Computed values

RbScS2 in R-3m, No. 166, at the lattice parameters of RbYS2 by PBEsol → calculated Eg (direct) 2.346 eV
SrCaAl2Si2O8F2 in C2, No. 5, (010) plane strained biaxially by -1.5% by r2SCAN → volume per atom 10.8 Å³/atom